compound, space group, system, method, remark, result
K2HfNbO6, Fm-3m, -, MACE-MPA-0 (machine-learned potential), -, bulk modulus 144 GPa
FeCrTi2, "Fm-3m, #225", -, r2SCAN, doubtful; without LO-TO splitting, highest zone-center phonon frequency 248 cm-1
BeZnSeTe, R3m, -, r2SCAN, -, calculated band gap 1.94 eV
Ti2Hf, "P6/mmm, #191", in the HfZr2 lattice, LDA (VWN), -, density of states within about 0.2 eV of the Fermi level 1.165 states/eV per atom; mean Fermi velocity 2.003 10⁵ m/s